| crystal | system | theory | remark | result |
|---|---|---|---|---|
| the reaction HCOOH* → COOH* + H* on Mo(110) precovered with 5.3 Cl per nm² | 1.12 nm² cell | RPBE//rev-vdW-DF2 | the barrier may be too high, as the path starts above the reactants' lowest state; the layer rearranges into a higher form than its reference, and a lower one may exist | ETS − E(separately adsorbed products) 0.70 eV; change in transition-state energy from the clean surface, with both energies relative to the gas 0.67 eV |
| SiH4* dissociation into SiH3* + H* on the Ru(0001) surface at an acac coverage of 1.9 nm⁻² | 1.59 nm² cell, acac: acetylacetonate | optB88-vdW//rev-vdW-DF2 | the same calculation in rev-vdW-DF2 missed its lab check on clean surfaces' barriers; a bond is so stretched that an adsorbate may be little more than its pieces | ETS − E(separately adsorbed products) 0.37 eV |